Calculated properties

Calculations on a shorted capacitor of wurtzite Zn0.67Mg0.33O (0001) between Nb-ended NbN(111) electrodes (8 cation planes thick, ordered alloy with zigzag chains of the rarer cation, rock-salt NbN strained to fit the film, single domain, planes counted from the interface that the polarization points away from) with r²SCAN+rVV10 (remark: not checked against measurements; an interface reacted) yield an out-of-plane polar displacement of cations relative to anions in cation layer 7 of 0.60 Å and an out-of-plane polar displacement of cations relative to anions in cation layer 8 of -0.24 Å. With r²SCAN+rVV10, we obtain for a short-circuited Rh(111)/wurtzite AlN(0001)/Rh(111) capacitor (8 cation planes thick, fcc Rh strained to fit the film, abrupt single-domain model, planes counted from the interface that the polarization points away from) (remark: not checked against measurements) an out-of-plane polar displacement of cations relative to anions in cation layer 7 of 0.59 Å and an out-of-plane polar displacement of cations relative to anions in cation layer 8 of 0.63 Å. Calculations on a short-circuited HfN(111)/AlN(0001)/HfN(111) capacitor with a wurtzite film and Hf-terminated electrodes (8 cation planes thick, rock-salt HfN strained to fit the film, abrupt single-domain model, planes counted from the interface that the polarization points away from) with r²SCAN+rVV10 (remark: not checked against measurements) yield an out-of-plane polar displacement of cations relative to anions in cation layer 7 of 0.61 Å and an out-of-plane polar displacement of cations relative to anions in cation layer 8 of 0.63 Å. Calculations on ferroelectric t-PbTiO3(001) (P4mm) between (001)-oriented vanadium plates with no voltage across them (17 cation planes thick, ending in TiO2, bcc V strained to fit the film, abrupt single-domain model, planes counted from the interface that the polarization points away from) with r²SCAN+rVV10 (remark: not checked against measurements; the electrode is strained by up to 7.9%) yield an out-of-plane polar displacement of cations relative to anions in cation layer 7 of 0.34 Å, an out-of-plane polar displacement of cations relative to anions in cation layer 8 of 0.46 Å, an out-of-plane polar displacement of cations relative to anions in cation layer 9 of 0.33 Å, an out-of-plane polar displacement of cations relative to anions in cation layer 10 of 0.44 Å, an out-of-plane polar displacement of cations relative to anions in cation layer 11 of 0.32 Å and an out-of-plane polar displacement of cations relative to anions in cation layer 12 of 0.41 Å. Calculations on a short-circuited Pt(111)/wurtzite ZnO(0001)/Pt(111) capacitor (8 cation planes thick, fcc Pt strained to fit the film, abrupt single-domain model, planes counted from the interface that the polarization points away from) with r²SCAN+rVV10 (remark: not checked against measurements) yield an out-of-plane polar displacement of cations relative to anions in cation layer 7 of 0.64 Å and an out-of-plane polar displacement of cations relative to anions in cation layer 8 of 0.71 Å. Calculations on a PbTiO3(001) thin-film capacitor (polar tetragonal P4mm phase) with TiN(001) electrodes at zero bias (short circuit) (16 cation planes thick, ending in TiO2 below and PbO above, rock-salt TiN strained to fit the film, abrupt single-domain model, polarized away from the top interface, planes counted from the interface that the polarization points away from) with r²SCAN+rVV10 (remark: not checked against measurements; the electrode is strained by up to 8.1%) yield an out-of-plane polar displacement of cations relative to anions in cation layer 7 of 0.44 Å, an out-of-plane polar displacement of cations relative to anions in cation layer 8 of 0.32 Å, an out-of-plane polar displacement of cations relative to anions in cation layer 9 of 0.41 Å, an out-of-plane polar displacement of cations relative to anions in cation layer 10 of 0.30 Å, an out-of-plane polar displacement of cations relative to anions in cation layer 11 of 0.38 Å and an out-of-plane polar displacement of cations relative to anions in cation layer 12 of 0.27 Å. Calculations on ferroelectric t-PbTiO3(001) (P4mm) between (001)-oriented platinum plates with no voltage across them (17 cation planes thick, ending in PbO, fcc Pt strained to fit the film, abrupt single-domain model, with Sr in place of all the outermost cations at its top interface, polarized away from the top interface, planes counted from the interface that the polarization points away from) with r²SCAN+rVV10 (remark: not checked against measurements) yield an out-of-plane polar displacement of cations relative to anions in cation layer 7 of 0.42 Å, an out-of-plane polar displacement of cations relative to anions in cation layer 8 of 0.31 Å, an out-of-plane polar displacement of cations relative to anions in cation layer 9 of 0.41 Å, an out-of-plane polar displacement of cations relative to anions in cation layer 10 of 0.31 Å, an out-of-plane polar displacement of cations relative to anions in cation layer 11 of 0.41 Å and an out-of-plane polar displacement of cations relative to anions in cation layer 12 of 0.31 Å. With r²SCAN+rVV10, we obtain for a thin-film Al0.67Sc0.33N(0001) capacitor (wurtzite phase, NbO2-terminated SrNbO3(001) electrodes, short-circuited) (8 cation planes thick, ordered alloy with zigzag chains of the rarer cation, cubic perovskite SrNbO3 strained to fit the film, abrupt single-domain model, polarity named as it started, planes counted from the interface that the polarization points away from) (remark: not checked against measurements; the film didn't stay uniform, so its phase and any polarization are only the starting ones) an out-of-plane polar displacement of cations relative to anions in cation layer 7 of 0.42 Å and an out-of-plane polar displacement of cations relative to anions in cation layer 8 of 0.40 Å. Calculations on ferroelectric t-KNbO3(001) (P4mm) between (001)-oriented platinum plates with no voltage across them (17 cation planes thick, ending in KO, fcc Pt strained to fit the film, abrupt single-domain model, planes counted from the interface that the polarization points away from) with r²SCAN+rVV10 (remark: not checked against measurements) yield an out-of-plane polar displacement of cations relative to anions in cation layer 7 of 0.06 Å, an out-of-plane polar displacement of cations relative to anions in cation layer 8 of 0.11 Å, an out-of-plane polar displacement of cations relative to anions in cation layer 9 of 0.06 Å, an out-of-plane polar displacement of cations relative to anions in cation layer 10 of 0.11 Å, an out-of-plane polar displacement of cations relative to anions in cation layer 11 of 0.06 Å and an out-of-plane polar displacement of cations relative to anions in cation layer 12 of 0.11 Å. Calculations on a short-circuited SrRuO3/BaTiO3/SrRuO3 (001) capacitor with a tetragonal P4mm film and RuO2-terminated electrodes (17 cation planes thick, ending in BaO, cubic perovskite SrRuO3 strained to fit the film, abrupt single-domain model, with Ca in place of all the outermost cations at its top interface, polarized away from the top interface, planes counted from the interface that the polarization points away from) with r²SCAN+rVV10 (remark: not checked against measurements) yield an out-of-plane polar displacement of cations relative to anions in cation layer 7 of 0.07 Å, an out-of-plane polar displacement of cations relative to anions in cation layer 8 of 0.09 Å, an out-of-plane polar displacement of cations relative to anions in cation layer 9 of 0.07 Å, an out-of-plane polar displacement of cations relative to anions in cation layer 10 of 0.09 Å, an out-of-plane polar displacement of cations relative to anions in cation layer 11 of 0.07 Å and an out-of-plane polar displacement of cations relative to anions in cation layer 12 of 0.09 Å.